DFT (r2SCAN) run on titanium nickel indium antimonide Ti₂Ni₂InSb (I4̄2d) finished: mh* (harmonic average over directions) = 0.899 mₑ
vdW-DF2 run on SrSnSeO6 (P312) finished: mh* (harmonic average over directions) = 4.425 mₑ, Voigt–Reuss–Hill shear modulus = 43.72 GPa, E_VRH = 112.4 GPa, elastic stiffness coefficient c11 = 193.7 GPa, elastic stiffness coefficient c12 = 88.80 GPa
vdW-DF3-opt2 run on AlGa₃Se₄F₄ (P3m1) finished: mean atomic volume = 21 Å3/atom
DFT (r2SCAN) run on Zr₂V₃Ir intermetallic (R3̄m) finished: lowest q = 0 optical phonon frequency ν_opt (minus sign if imaginary) = 149.0 cm⁻¹
DFT (r2SCAN) run on scandium oxyorthosilicate (Cmc2₁) (remark: without LO-TO splitting) finished: highest optical phonon frequency at Γ = 1018 cm⁻¹
DFT (PBEsol) run on Ir4PdAuZn6 (I4/mmm), +1% uniaxial strain along [001] finished: mean atomic volume = 14 Å3/atom
DFT (r2SCAN) run on MoPt2 (Immm), +0.8% biaxial strain in the (100) plane finished: lowest q = 0 optical phonon frequency ν_opt (minus sign if imaginary) = 105.0 cm⁻¹
B3LYP run on W₃MoS₅Se₃ (P3m1), uniaxial [112̄0] strain of +1.6% finished: theoretical minimum direct energy gap = 1.809 eV